First-principles data

[PBEsol] Si(100)-(2×1) surface made up of H–Si–Si–OH dimers with all OH groups on one side of the row, band of the Si-O stretch of OH bonded to Si (one mode per cell) at the reacting site before the step O-H* + MoO2Cl2 → O-MoO2Cl* + HCl, A_cell = 1.2 nm²: harmonic frequency = 789 cm-1
[r2SCAN+rVV10] amorphous SiO2 with 4.1 OH per nm², gain peak (mostly the bend of CH bonded to two C) in the infrared difference spectrum (after less before, reacting groups only, field normal to the surface, 20 cm-1 line width) of the step O-H* + SiPh(OMe)3 → O-SiPh(OMe)2* + MeOH, 1.5 nm² cell (remark: such values missed their lab check in r2SCAN+rVV10; one small patch, and a learned potential made the glass; the product may have lower forms): harmonic frequency = 1460 cm-1